Formula & Space group & System & Method & Mean Si–As distance over 4 neighbors of the defect Si atom in a 64-site cell with one k-point [Å] \\
\hline
zincblende AlAs & F$\bar{4}$3m & Si on the Al site, charge +1, Td symmetry & HSE06 at r2SCAN's lattice & 2.394 \\